Simulation summary

- K2SnHBr5 in No. 36: r2SCAN+rVV10 convex hull distance ΔE_hull 59 meV atom⁻¹, E_coh 2.88 eV atom⁻¹, mass per unit volume 3.68 g cm⁻³, ΔH_f (incl. SOC) -1.201 eV atom⁻¹
- Ba2TaMoN5 in No. 36: r2SCAN shifted to the HSE06 gap n_∞ 2.57, optical dielectric constant 6.59, n(589 nm) 2.75, long-wavelength birefringence 0.278, birefringence value (Δn) at λ = 589 nm 0.391, direct absorption onset at α = 1 μm⁻¹ 2.66 eV
- Gd2InSbO7 in No. 74: r²SCAN cell volume per atom 13.2 Å3/atom
- Cd5(BO3)3F in No. 8: r²SCAN non-SOC r2SCAN band gap 2.26 eV